First-principles data

formula	symmetry	system	functional	theoretical E_gap [eV]	measured
AlB3NAs3	Pm	-	r2SCAN	0.00	-
CaZnPN	P4/nmm	constrained to the CaNiPN lattice	HSE03	0.00	-
V4Ir6AlIn	I4/mmm	-	PBEsol	0.00	-
BaGaTaO5	C2/c	-	PBEsol	3.42	-
SnGeMoSiO6	R3	-	r²SCAN+rVV10	0.00	-
TaAu5	C2/m	+3% biaxial strain in the (001) plane	HSE06	0.00	-
Sr2Sn4Sb3As	Cm	-	N12-SX	0.18	-
Mg2CdHgZn2Te6	P2	(001) in-plane biaxial strain of -1.2%	HSE06	1.14	-
base-centered orthorhombic (BCO) NiTi	-	(001) in-plane biaxial strain of -1.5%	WC	0.00	unstrained NiTi (phase not stated): band gap 0 eV (metallic, no gap)
AuInSe2	C2	-	HSE06	1.66	-
PdInNiSn2	P3m1	-	HSE06	0.00	-
Sn2Si2CGe3	Amm2	uniaxial [001] strain of -3%	SCAN	0.00	-
GaB3PAs3	Cm	-	r²SCANh	1.00	-
WC-type NbN	P-6m2	at 2.5 GPa	LDA	0.00	NbN (δ, cubic, Fm-3m) at ambient pressure: band gap 0 eV (a metal, no gap)
CaZnO2	R-3m	-	HSE06	3.79	-
ordered W0.75Mo0.25	Cmmm	constrained to the W3Cr lattice	HSE06	0.00	-
Ca4Sn2Te7Se	Pm	-	LDA	0.00	-
Rb2Li2MgZnSe4	C222	-	DD-RSH-CAM	4.06	-
Nb6SbAl	Pm-3	constrained to the Nb6WAl lattice	TASK	0.00	-
InAl2Sb3	Imm2	-	SOGGA11-X	2.98	-
B-Ta2O5	C2/c	-	LDA	3.09	Ta2O5 (phase not stated): band gap 4.0 eV (n-type)
PtPd2Zn	Pmmm	constrained to the PtPd2Al lattice	r2SCAN	0.00	-
Ti2CuAg3	P-6m2	(11-20) in-plane biaxial strain of -0.75%	PBEsol	0.00	-
Cd2HgBe2Te5	R3m	-	TM	0.89	-